Within PET-MAD-S 1.6 (machine-learned potential), Nb3Cu in Cmmm is found to have a compression modulus of 146 GPa.

Within DFT-HSE06, trigonal lithium zirconium selenide LiZrSe₂ in #164 (+0.75% [0001] uniaxial strain) is found to have a computed band gap of 0.00 eV.